Simulation summary

crystal & space group & case & functional & remark & calculated band gap [eV] & observed \\
\hline
orthorhombic strontium tin oxide & Cmcm & - & HSE06@PBE & - & 3.70 & SrSnO3 (Pnma): optical gap = 3.88 eV (298 K, direct allowed transition, undoped, UV-visible absorption) \\
orthorhombic I2 Ni2 O1 S1 & Pmm2 & - & rev-vdW-DF2 & - & 0.00 & - \\
YNiC2 & Amm2 & -3% biaxial strain in the (001) plane, other dimensions held & LAK & - & 0.00 & - \\
CdSnO2 & P4mm & - & PBE+D3(BJ)+U & - & 0.49 & - \\
orthorhombic Ag1 Cu1 Na2 O4 & Amm2 & +1.5% isotropic strain within the (100) plane & PBE+D3(BJ) & - & 0.43 & - \\
rhombohedral bismuth iron oxide & R3c & +3% isotropic strain within the (0001) plane & MS2 & - & 0.00 & - \\
trigonal Hg1 S2 Zn1 & P3m1 & at 3 GPa & r2SCAN & - & 0.96 & - \\
tetragonal silver tetrafluoroaurate & I4/mcm & - & HSE06@PBE & - & 3.21 & - \\
InNbO4 & Cmmm & +3.6% biaxial strain in the (010) plane & GW (G₀W₀@PBEsol) & - & 3.08 & - \\
hexagonal Ge3 N8 Si3 & P$\bar{6}$ & - & PBEsol & - & 2.84 & - \\
CdGa2S4 & I-4 & - & HSE06@PBE & - & 3.39 & band gap = 3.44 eV (defect chalcopyrite, 298 K) \\
monoclinic Ge1 O4 Si1 & C2 & +0.75% isotropic strain within the (001) plane & PBE+D3(BJ) & - & 4.13 & - \\
FePtNi2 & C2/m & - & optB86b-vdW & - & 0.00 & - \\
monoclinic Ge1 O6 Si2 & C2 & +2.4% isotropic strain within the (001) plane & r2SCAN & - & 5.41 & - \\
beta-trisilicon tetranitride & - & starting from the P63 structure & HSE03 & - & 5.50 & Si3N4 (amorphous): band gap = 5.0 eV (stoichiometric) \\
rhombohedral C2 Si1 Ti1 & R3m & +1.6% [11$\bar{2}$0] uniaxial strain, lateral dimensions fixed & HSE06+D3(BJ) & doubtful: the k-points may have missed a band edge, or a crossing of bands & 2.04 & - \\